Simulation summary

HSE06 run on K2YCuI6 (Fm-3m) finished: calculated energy gap = 3.28 eV
PBE run on ZrMo₂O₈ (No. 164) finished: calculated direct band gap = 3.243 eV
MACE-MPA-0 (machine-learned potential) run on ordered Zr₀.₂₅Ti₀.₇₅Si₀.₇₅Ge₀.₂₅ (No. 6), -2.4% biaxial strain in the (001) plane finished: cell volume per atom = 15.5 Å³/atom
PBE run on MgMnSSe (No. 25) (remark: not the ground state) finished: incompressibility = 52 GPa
r2SCAN run on BaVI₆O₁₈ (No. 1) finished: net spin moment = 0.04 μB/atom
PET-OMAD-S (machine-learned potential) run on Y₃ScIn₂N₆ (No. 47), +3% biaxial strain in the (001) plane finished: energy difference ΔE with respect to the unstrained lattice = 25.66 meV/atom, mean in-plane normal stress in the tension-positive convention = 9.985 GPa
MEAM (force field) run on Ni (Fm-3m) finished: VRH shear modulus G = 93.11 GPa, aggregate Young's modulus Y (VRH) = 239.8 GPa, C11 = 261.7 GPa, C12 = 151.1 GPa, C44 = 132.0 GPa; vs measured: shear modulus = 80 GPa, Young's modulus = 207 GPa, C11 = 246.5 GPa (single crystal, 293 K, adiabatic), C12 = 150.8 GPa (fcc), C44 = 124.7 GPa (fcc)
WC run on Li₂LuCl₅ (No. 87), -0.75% uniaxial strain along [110] finished: calculated direct band gap = 4.519 eV
PBE+D3(BJ) run on ZrSSe (No. 156), +2.4% uniaxial strain along [11-20] finished: length of lattice vector a = 3.695 angstrom, c-axis lattice parameter = 5.861 angstrom, D_calc = 4.779 g cm⁻³, mean nearest-neighbour distance = 2.593 angstrom, shortest Zr–X distance (X in the first shell) = 2.549 angstrom, distance from zirconium to the furthest atom in its first coordination sphere = 2.708 angstrom
HSEsol run on ordered W₀.₅Mo₀.₅S₁.₅Se₀.₅ (No. 156) finished: calculated energy gap = 1.24 eV
PBEsol+D3(BJ) run on paraguanajuatite (Bi₂Se₃), -0.8% biaxial strain in the (0001) plane finished: energy difference ΔE with respect to the unstrained lattice = 0.983 meV/atom, mean in-plane normal stress in the tension-positive convention = -0.717 GPa
PBE run on 2H-Ag (remark: without LO-TO splitting) finished: highest phonon wavenumber at q = 0 (without LO–TO splitting) = 157 cm^-1
PBE run on ordered Ga₀.₅Al₀.₅N (No. 156) (remark: without LO-TO splitting) finished: highest phonon wavenumber at q = 0 (without LO–TO splitting) = 685 cm^-1
PBEsol run on Na4Br3Cl (Pm-3m), +1% biaxial strain in the (001) plane finished: conduction-band effective mass = 0.33 m0
PBE run on TiSiC2 (P63mc), -3% uniaxial strain along [1-100] finished: calculated direct band gap = 0.858 eV
PBE run on SrCaHf2O6 (Fm-3m) (remark: doubtful) finished: hole effective mass mh* harmonically averaged over directions = 1.274 m0